First-principles data

- Rb3Ni2ZnF9 (P4/mmm): PBE+U unit-cell edge length a 4.150 angstrom, unit cell dimension c 12.46 angstrom
- BiCl3, sheet: PBEsol average in-plane Young's modulus of the sheet 6.71 N/m
- As1 Au1 F1 P1 (No. 156), lattice fixed to that of AuSbPF: PBEsol+D3(BJ) density of states N(E) averaged over approximately E_F ± 0.2 eV 0.649 states/eV per atom, mean Fermi speed 3.144 10⁵ m/s
- Cd1 Se2 Zn1 (No. 160): MACE-MPA-0 (machine-learned potential) bulk modulus 46 GPa
- Ba2 O6 Ti1 Zr1 (No. 123), at 4 GPa: r2SCAN+SOC calculated direct band gap 2.832 eV
- Co4N (Pm-3m), +2.4% uniaxial strain along [111]: SevenNet-l3i5 (machine-learned potential) total energy per atom referenced to zero strain 2.285 meV per atom, longitudinal stress in uniaxial tension (+) or compression (−) 2.949 GPa
- Ge1 Si2 Sn1 (No. 25): r2SCAN+rVV10 (remark: doubtful: the gap is so narrow that the bands may be crossed or inverted) calculated direct band gap 0.503 eV
- α-CaAlF5, [001], [010] shear strain component = +1.5%: PBE0@PBE calculated direct band gap 10.17 eV
- Ge1 K2 Li2 Se4 (No. 70): r2SCAN (remark: without LO-TO splitting) top zone-centre optical mode 404 cm⁻¹
- Ba1 Hf2 O6 Sr1 (No. 65): PBE conduction-band effective mass 0.50 m_0
- C1 Si1 Sn1 Ta1 (No. 156): RPBE density of states N(E) averaged over approximately E_F ± 0.4 eV 0.704 states/eV per atom
- Hf1 O6 Sn1 Sr2 (No. 87): LDA+U (remark: doubtful) harmonic average of the effective mass of holes over crystal directions 2.109 m_0
- C1 In2 S1 (No. 160): SevenNet-l3i5+D3(BJ) (machine-learned potential) modulus of rigidity (Hill average) 31.16 GPa, polycrystalline Young's modulus (Hill) 82.28 GPa, second-order elastic constant C11 142.3 GPa, second-order elastic constant C12 59.47 GPa, second-order elastic constant C13 36.07 GPa, second-order elastic constant C33 140.7 GPa
- As1 Ca4 Sb1 (No. 107): MACE-MPA-0 (machine-learned potential) modulus of rigidity (Hill average) 26.34 GPa, polycrystalline Young's modulus (Hill) 62.58 GPa, second-order elastic constant C11 60.02 GPa, second-order elastic constant C12 14.08 GPa, second-order elastic constant C13 16.83 GPa, second-order elastic constant C33 91.29 GPa
- Cu1 S1 Se1 V1 (No. 25), under biaxial strain of +1% in the (001) plane: LDA average volume per atom 19 Å³ per atom
- Ca1 Nb1 O6 Pb1 Zr1 (No. 99), at 5 GPa: LDA density of states N(E) averaged over approximately E_F ± 0.2 eV 0.345 states/eV per atom